First-principles data

bare MgO(100) surface, surface Mg atom (bonded to 4 O, and to O of the adsorbate; level with the adsorbate-free surface's top heavy atom; one of 3 alike) beside intact adsorbed Mo(CO)6, θ = 0.71 nm⁻²
functional: r2SCAN ΔSCF on r2SCAN+rVV10 geometries
remark: its lab check passed, but had no case like this; its calibration, in a metal, may not carry over; a bond of the surface opens
Mg 2p3/2 core-level binding energy (CLBE, from the surface's pre-adsorption vacuum level, aligned to one measured peak): 54.09 eV